(110) surface of molybdenum carrying 5.4 Cl per nm² on the terrace, etch step *MoCl2 + *Cl → MoCl3(g) (the Mo is an adatom, and takes Cl from the terrace), 1.12 nm² cell; r2SCAN+rVV10 (remark: not checked against measurements; a structure isn't fully relaxed); activation energy: 0.90 eV; transition-state energy relative to the adsorbed products: 0.13 eV
non-crystalline Si3N4 with 4.3 surface NH2 and 4.3 surface NH per square nanometer, reaction [C2H4S2]H* + MoO2Cl2 → [C2H4S2]MoO2Cl* + HCl at a full inhibitor layer of 1,2-ethanedithiol (bound by ethanedithiol + NH2* → C2H5S2* + NH3; 3.4 per nm²), 1.16 nm² cell, gas at 10 Pa; transition-state theory on rev-vdW-DF2//r2SCAN+rVV10 (remark: not checked against measurements; its edge-sharing tetrahedra may be unusually reactive; one patch of a glass that a learned potential made; the reference layer relaxed to a lower form; the slab has a lower form; with estimated vibrations); log₁₀ of the net reaction rate per surface site (s⁻¹) at 250 °C, side reactions ignored: -3.9; log₁₀ of the net reaction rate per surface site (s⁻¹) at 400 °C, side reactions ignored: -3.2; log₁₀ of the net reaction rate per surface site (s⁻¹) at 550 °C, side reactions ignored: -2.7
HF2⁻-induced rupture of the Si–Cl bond of SiH3-Cl in aqueous media, 3 further explicit waters, etchant at 1 mol/L, associative path; LC-ωPBE-D3(BJ)/SMD//B3LYP-D4 (remark: this method missed its lab check; no saddle was found, so a constrained structure stands in for it); Gibbs free energy change at 25 °C from the separated reactants to transition state 1 (Si-F bond-forming step): 25.4 kJ/mol; Gibbs free energy of TS2 (Si–Cl bond cleavage) relative to the separated reactants at 25 °C: 2.7 kJ/mol
amorphous InGaZnO4, O vacancy (charge +1; the missing O was bonded to 1 In, 1 Ga and 1 Zn; nearest metals Ga at 1.8 Å, In at 2.1 Å, Zn at 2.7 Å, Zn at 3.0 Å and Ga at 3.4 Å); HSE06 (remark: not checked against measurements; a learned potential made the glass); ΔE vs. the mean of the q+1 and q−1 charge states (state q never stable if ΔE > 0): 1.32 eV
Si dangling bond (backed by three O) with B in place of the Si near the interface of SiO2 on Si0.75Ge0.25(110) strained to Si, 4.3 Å into the amorphous SiO2 from interface 2; r2SCAN (remark: one site in one model; not checked against measurements); passivation reaction energy (negative if exothermic) exchanging atoms with α-rhombohedral B and Si (Fermi level at mid-gap of Si0.75Ge0.25): -1.59 eV
O vacancy in the near-interface region of crystalline monoclinic HfO2(001) on amorphous SiO2, 0.5 Å into the monoclinic HfO2 from interface 2, at a site bonded to 2 Hf + 1 Si; TASK (remark: one site in one model; the same calculation in HSE06 missed its lab check); U_eff = E(q+1) + E(q−1) − 2E(q) at q = -1: 0.63 eV
initially bare anatase TiO2(101) surface at an adsorbed HBr coverage of 2.6 nm⁻², 1.16 nm² cell; RPBE//r2SCAN+rVV10; surface-modification-induced change in vacuum level relative to the electrostatic potential at the slab center: 0.64 eV
NbAs [I4_1md, no. 109], unsupported 0.59-nm-thick nanosheet with (001) faces, made, 4 atomic layers, unlike faces with the top one Nb-terminated, with 8.3 O atoms/nm² adsorbed in an ordered layer on the top face, 300 K, current along the more conductive in-plane <100> axis, by projection on atomic spheres; r2SCAN; ballistic conductance projected onto the O adsorbate, normalized to the total: 2.8 %; relative contribution of atomic layer 1 from the top (niobium) to the ballistic conductance: 59.9 %; relative contribution of atomic layer 2 from the top (arsenic) to the ballistic conductance: 2.8 %; relative contribution of atomic layer 3 from the top (niobium) to the ballistic conductance: 26.3 %; relative contribution of atomic layer 4 from the top (arsenic) to the ballistic conductance: 8.3 %
amorphous SiO2 with a surface OH density of 4.1 nm⁻², band of the Si-O stretch of OH bonded to Si (mixed with the motion of the slab's own bonds; one mode per cell) at the reacting site after the step O-H* + SiPh(OMe)3 → O-SiPh(OMe)2* + MeOH, 1.5 nm² cell; PBEsol (remark: not checked against measurements; one small patch, and a learned potential made the glass; the product may have lower forms); integrated IR absorption intensity per cell, polarised along the surface normal: 34 km/mol
CCHCHCHCHC* → CHCHCHC* + CHC* on Si-terminated Mo3Si(110); optB88-vdW//rev-vdW-DF2 (remark: not checked against measurements); reaction energy with each species adsorbed separately: 0.16 eV
a-GaZnO (Ga:Zn = 1:2), O atom (bonded to 1 Ga and 2 Zn; 3.03 Å from the defect) at interstitial H (charge -1; as H on metal; nearest metals Zn at 1.6 Å, Zn at 1.8 Å, Zn at 2.8 Å, Zn at 3.2 Å and Ga at 3.3 Å); r2SCAN (remark: not checked against measurements; a learned potential made the glass; usually not the lowest form at this charge; includes a lasting rearrangement of the glass; without the cell's charged background, about 0.2 eV higher per unit of positive charge; with the core hole its sign may differ); initial-state contribution to the O 1s binding energy shift from the average over O atoms in the defect-free film: 0.00 eV; initial-state oxygen 1s core-electron binding energy minus that of the same atom without the defect: 0.00 eV
monoclinic β-Ga2O3 (C2/m) with 4.17% of the Ga atoms replaced by Ge (1.6×10²¹ cm⁻³), periodic array of neutral dopants, site beside 4 O, at the undoped r2SCAN lattice, site symmetry m, no spin-orbit coupling; HSE06 on r2SCAN geometries (remark: not checked against measurements; another form is close in energy, and other methods may prefer it); ΔE_VBM (doped minus undoped, host cores aligned): -0.055 eV; unfolded spectral weight of the valence band maximum: 97 %; Ge-projected weight of the valence-band edge: 0.1 %; ΔE_C on doping (host-core aligned): -0.322 eV; Bloch character retained by the conduction band edge: 98 %; Ge-projected weight of the conduction-band edge: 4.2 %
splitting of surface-bound SiF2I into surface-bound SiF2 and one iodine adatom on the nickel/silicon-terminated (010) face of NiSi (b the shortest axis, c the longest); harmonic transition-state theory on rev-vdW-DF2 (remark: this method missed its lab check on barriers); base-10 logarithm of the forward reaction rate constant in s⁻¹ at 200 °C: 10.7; base-10 logarithm of the forward reaction rate constant in s⁻¹ at 300 °C: 11.1; base-10 logarithm of the forward reaction rate constant in s⁻¹ at 400 °C: 11.3; 300 °C reverse rate constant per site at unit coverages, log10(k/s⁻¹): 6.0
pseudomorphic Os on Zr(0001); r2SCAN+rVV10 (remark: this method missed its lab check on wetting; the slab's magnetism may be an artefact); energy change per atom on transferring metal from its unstrained bulk to monolayer 1 (negative when it wets): 0.95 eV; energy change per atom on transferring metal from its unstrained bulk to monolayer 2: 1.99 eV; energy change per atom on transferring metal from its unstrained bulk to monolayer 3: 1.29 eV; change in surface energy on adding the first monolayer, relative to the bulk metal: 1.68 J/m²; E_b per atom at 1 ML vs. free atoms (positive = bound): 7.61 eV; energy per atom for the first ML to go subsurface, under the outermost substrate layer: -0.79 eV
bimolecular gas-phase abstraction step OH + Ga(CH3)3 → H2O + Ga(CH2)(CH3)2; r2SCAN-D4//ωB97X-D3(BJ) (remark: the same calculation in ωB97M-V missed its lab check on activation energies); 298 K activation enthalpy for the doublet channel measured from the separated-reactant asymptote: -80.0 kJ/mol
AgCl(100), reaction Ag(NH3)* + Cl* → Ag vacancy + AgCl(NH3)(g) at a top Ag atom (originally bonded to 4 Cl), 1.81 nm² cell; RPBE//r2SCAN+rVV10 (remark: not checked against measurements; the whole slab distorted, so it may not be the real surface); energy change on desorption of the etch product: -0.04 eV